Computed values

HSE06 predicts that Sr9As4S15 (R3m, #160) has an ε_inf of 4.91, a refractive index (RI) of 2.22, a Δn of 0.037, a reflectivity below the band gap of 0.143 and an α_e of 97.0 Å³ per formula unit. r2SCAN+U gives Cs2NaMnF6 (C2/m, #12) an average on-site force constant of Cs of 39 N/m, an average on-site force constant of Na of 64 N/m, an average on-site force constant of Mn of 406 N/m and an average on-site force constant of F of 88 N/m.